Computed values

[RPBE//rev-vdW-DF2] CHNH* fragmentation step giving CH* + NH* on an Ru(0001) slab: forward activation barrier from the adsorbed reactant = 0.91 eV
[RPBE//rev-vdW-DF2] HCHO(a) → HCO(a) + H(a) on the (110) face of CsCl-prototype RuSi terminated by both Ru and Si: forward activation barrier from the adsorbed reactant = 0.78 eV, transition-state energy referenced to the vapor-phase reactant = 0.43 eV
[r2SCAN+rVV10//rev-vdW-DF2] the reaction NH* → H* + N* on Si-terminated tetragonal MoSi2(112) (remark: the same calculation in rev-vdW-DF2 missed its lab check): forward activation barrier from the adsorbed reactant = 1.37 eV
[r2SCAN+rVV10//rev-vdW-DF2] dissociation of adsorbed BH₂I into adsorbed BHI and H on Mo(321) (remark: the same calculation in rev-vdW-DF2 missed its lab check): forward activation barrier from the adsorbed reactant = 0.66 eV, transition-state energy referenced to the vapor-phase reactant = -2.98 eV
[RPBE//rev-vdW-DF2] CHOH(a) → HCO(a) + H(a) on the Al-terminated (001) face of θ-CuAl₂: forward activation barrier from the adsorbed reactant = 0.85 eV
[RPBE//rev-vdW-DF2] dissociation of adsorbed CH₃CH(CH₂)NC(CH₃)O into adsorbed CH₃CH(CH)NC(CH₃)O and H on Co(0001): forward activation barrier from the adsorbed reactant = 0.51 eV
[RPBE//rev-vdW-DF2] the reaction Ti(N(CH3)2)2Cl2* → Ti(N(CH3)2)Cl2* + N(CH3)2* on Si-terminated C54-TiSi2(111) (remark: the reactant is unbound in this method, so this means little): forward activation barrier from the adsorbed reactant = 0.22 eV
[optB88-vdW//rev-vdW-DF2] loss of one N(CH₃)₂ ligand from Al(N(CH₃)₂)3Cl* to form Al(N(CH₃)₂)2Cl* + N(CH₃)₂* on the aluminum/iridium-terminated IrAl(110) facet (remark: the same calculation in rev-vdW-DF2 missed its lab check; DFT didn't follow the whole path): forward activation barrier from the adsorbed reactant = 0.54 eV
[r2SCAN+rVV10//rev-vdW-DF2] dissociation of adsorbed CH₂CNHC into adsorbed CH₂CNC and H on Rh(111) (remark: the same calculation in rev-vdW-DF2 missed its lab check; the slab's lower magnetic state isn't used): forward activation barrier from the adsorbed reactant = 1.34 eV
[optB88-vdW//rev-vdW-DF2] the reaction Si3H8* → SiH3SiHSiH3* + H* on Si-terminated TiSi(210) (axes b < c < a) (remark: the same calculation in rev-vdW-DF2 missed its lab check; an adsorbate has partly split; it probably has a faster way to split): forward activation barrier from the adsorbed reactant = 0.67 eV
[rev-vdW-DF2] O-O bond scission in adsorbed O₂ to give 2 O* on Ni(111) (remark: this method missed its lab check; it probably has a faster way to split): forward activation barrier from the adsorbed reactant = 0.04 eV, transition-state energy referenced to the vapor-phase reactant = -1.63 eV
[optB88-vdW//rev-vdW-DF2] reaction Ir(acac)* → Ir(CH3C(O)CC(CH3)O)* + H* on Ir(111), acac: acetylacetonate (remark: the same calculation in rev-vdW-DF2 missed its lab check): forward activation barrier from the adsorbed reactant = 0.95 eV
[r2SCAN+rVV10//rev-vdW-DF2] formation of Ta(NH₂)* and HN(CH₃)₂* from Ta(HN(CH₃)₂)(NH₂)* on the N-terminated (10-11) facet of ε-phase TaN (remark: the same calculation in rev-vdW-DF2 missed its lab check; the barrier may be too low, as DFT didn't follow the whole path): forward activation barrier from the adsorbed reactant = 1.21 eV
[optB88-vdW//rev-vdW-DF2] *CHCHCCCH → *CHCHCCC + *H on the Ni/Si-terminated NiSi(111) facet (remark: the same calculation in rev-vdW-DF2 missed its lab check): forward activation barrier from the adsorbed reactant = 2.00 eV
[rev-vdW-DF2] Al(CH₃)₃Br* -> Al(CH₃)₃* + Br* on γ-TiAl(110) with Al termination (remark: this method missed its lab check; only an estimate, as no saddle converged): forward activation barrier from the adsorbed reactant = 0.37 eV
[RPBE//rev-vdW-DF2] the reaction AlHF2* → AlHF* + F* on Al/Co-terminated CoAl(110): forward activation barrier from the adsorbed reactant = 0.74 eV, transition-state energy referenced to the vapor-phase reactant = -1.33 eV